Computed values

Within r²SCAN, Ca2[B3O4(OH)4]Cl (P21/c) is found to have an average Bader volume of Ca of 11.8 Å3, an average Bader volume of H of 2.1 Å3, an average Bader volume of B of 1.3 Å3, an average Bader volume of O of 14.4 Å3 and an average Bader volume of Cl of 28.8 Å3. Within r²SCAN, Ba4PdO6 (R-3c) is found to have an average Bader volume of Ba of 23.7 Å3, an average Bader volume of Pd of 11.2 Å3 and an average Bader volume of O of 14.3 Å3. Fr2TlBr3 (C2/m) was studied in r2SCAN+rVV10, where its average Bader volume of Fr equals 45.3 Å3, its average Bader volume of Tl equals 35.2 Å3 and its average Bader volume of Br equals 45.2 Å3. TmBi2O4I (P4/mmm) was studied in r²SCAN, where its average Bader volume of Tm equals 12.1 Å3, its average Bader volume of Bi equals 20.3 Å3, its average Bader volume of O equals 13.2 Å3 and its average Bader volume of I equals 39.7 Å3. La4ScIn3 (I4/mmm) was studied in r²SCAN, where its average Bader volume of La equals 27.7 Å3, its average Bader volume of Sc equals 23.1 Å3 and its average Bader volume of In equals 36.6 Å3. YScPt2 (Amm2) was studied in r²SCAN, where its average Bader volume of Y equals 14.3 Å3, its average Bader volume of Sc equals 11.3 Å3 and its average Bader volume of Pt equals 28.0 Å3. C4H2Ag2O4 (P21/c) was studied in r2SCAN+rVV10, where its average Bader volume of Ag equals 18.2 Å3, its average Bader volume of H equals 4.9 Å3, its average Bader volume of C equals 6.6 Å3 and its average Bader volume of O equals 13.9 Å3. Pd4PtAg3 (C2/m) was studied in r²SCAN, where its average Bader volume of Pd equals 15.8 Å3, its average Bader volume of Pt equals 18.0 Å3 and its average Bader volume of Ag equals 15.0 Å3. Pd3AgGa2 (P4/mmm) was studied in r²SCAN, where its average Bader volume of Pd equals 16.7 Å3, its average Bader volume of Ag equals 16.7 Å3 and its average Bader volume of Ga equals 11.6 Å3. LaY2ScS4 (P2/m) was studied in r²SCAN, where its average Bader volume of La equals 21.2 Å3, its average Bader volume of Y equals 15.4 Å3, its average Bader volume of Sc equals 12.1 Å3 and its average Bader volume of S equals 26.9 Å3. C16H12Br2N4O2 (P-1) was studied in r2SCAN+rVV10, where its average Bader volume of C equals 10.1 Å3, its average Bader volume of H equals 5.4 Å3, its average Bader volume of O equals 16.8 Å3, its average Bader volume of N equals 14.7 Å3 and its average Bader volume of Br equals 34.4 Å3. Cd2PdO4 (Pbam) was studied in r²SCAN, where its average Bader volume of Cd equals 14.0 Å3, its average Bader volume of Pd equals 11.2 Å3 and its average Bader volume of O equals 11.3 Å3. Within r2SCAN+U, AgCrMo2O8 (P-3m1) is found to have an average Bader volume of Ag of 18.4 Å3, an average Bader volume of Cr of 7.5 Å3, an average Bader volume of Mo of 10.9 Å3 and an average Bader volume of O of 15.7 Å3. Hf2VGe2 (P4/mbm) was studied in r²SCAN, where its average Bader volume of Hf equals 15.2 Å3, its average Bader volume of V equals 14.4 Å3 and its average Bader volume of Ge equals 20.9 Å3. Within r2SCAN+U, CsVP2O7 (P21/c) is found to have an average Bader volume of Cs of 33.6 Å3, an average Bader volume of V of 8.1 Å3, an average Bader volume of P of 2.8 Å3 and an average Bader volume of O of 15.5 Å3. Within r²SCAN, BaSr2UO6 (Pc) is found to have an average Bader volume of Ba of 24.0 Å3, an average Bader volume of Sr of 17.2 Å3, an average Bader volume of U of 14.1 Å3 and an average Bader volume of O of 15.9 Å3. LaRu2PN (Cmcm) was studied in r²SCAN, where its average Bader volume of La equals 18.6 Å3, its average Bader volume of Ru equals 15.5 Å3, its average Bader volume of P equals 15.2 Å3 and its average Bader volume of N equals 11.2 Å3. LaPd6In (P4/mmm) was studied in r²SCAN, where its average Bader volume of La equals 18.0 Å3, its average Bader volume of Pd equals 17.6 Å3 and its average Bader volume of In equals 14.9 Å3. Within r²SCAN, Fe5Pt4 (I4/mmm) is found to have an average Bader volume of Fe of 10.8 Å3 and an average Bader volume of Pt of 17.6 Å3. Mg6Ir2Pd (P-3m1) was studied in r²SCAN, where its average Bader volume of Mg equals 6.1 Å3, its average Bader volume of Ir equals 43.3 Å3 and its average Bader volume of Pd equals 25.8 Å3. BaSr2(PO4)2 (R-3m) was studied in r²SCAN, where its average Bader volume of Ba equals 21.8 Å3, its average Bader volume of Sr equals 16.2 Å3, its average Bader volume of P equals 2.8 Å3 and its average Bader volume of O equals 14.2 Å3. Zr4Ru5Sn (P4/mmm) was studied in r²SCAN, where its average Bader volume of Zr equals 12.9 Å3, its average Bader volume of Ru equals 20.7 Å3 and its average Bader volume of Sn equals 16.3 Å3. Within r²SCAN, YPdPt4 (P-6m2) is found to have an average Bader volume of Y of 15.2 Å3, an average Bader volume of Pd of 16.2 Å3 and an average Bader volume of Pt of 19.1 Å3. Within r2SCAN+rVV10, C32H34 (P-1) is found to have an average Bader volume of C of 9.6 Å3 and an average Bader volume of H of 6.6 Å3.